crystal; symmetry; case; functional; computed minimum direct band gap [eV]
Sb2SSeTe; R3m, rhombohedral; +1.5% (0001) biaxial strain, out-of-plane dimension fixed; GW (G0W0@PBE); 0.666
scandium indium aluminum nitride ScIn2AlN4; P4mm, tetragonal; uniaxial ε_[110] = +2.4%, ε⊥ = 0; PBE; 0.573